crystal  space group  system  theory  remark  ΔE_sub [eV]
ordered In0.5Ga1.5NAs  Cmm2  C_{N}, 1/8 substitution  GGA-PBEsol  -  1.36
HfTa2Nb3C6  P3m1  Ge substituting for C (site 5 of 6), 1 in 24  r²SCAN  -  3.68
SrAgO2  C2/m  Pt_{Ag} (10-fold site), 1/6 substitution  BLYP  doubtful: it includes the strain energy of another functional's geometry  -0.75
Pt5S2Se3Te5  P3m1  Sb substituting for Te (site 4 of 5), 1 in 15  PET-OMat-S (machine-learned potential)  doubtful: it includes the strain energy of another functional's geometry  0.08
La3Zn8In3  C2/m  Pb substituting for In (8-fold site), 1 in 6  HSE  -  0.17
V6RhCo  Pm-3  Ni substituting for Co, 1 in 4  AM05  doubtful: it includes the strain energy of another functional's geometry  0.15
CaPd2Au4  I4/mmm  Cd_{Au}, 1/16 substitution  r²SCAN  -  -0.25
SnC2O4  C2/c  Si_{C}, 1/12 substitution  N12  doubtful: it includes the strain energy of another functional's geometry  -1.34
WRuCu2Al6  C2  Ni_{Cu} (14-fold site), 1/6 substitution  r²SCAN  -  -0.77
TiRuP  P31m  As substituting for P (next to 6 Ru and 3 Ti), 1 in 9  HSE  -  1.04
Nb3SnS6  P6322  Sb substituting for Nb (site 2 of 2), 1 in 12  MACE-MPA-0 (machine-learned potential)  -  4.49
AcFBrI  -  Cl_{F} in a sheet, 1/9 substitution  r2SCAN+rVV10  doubtful: it includes the strain energy of another functional's geometry  3.23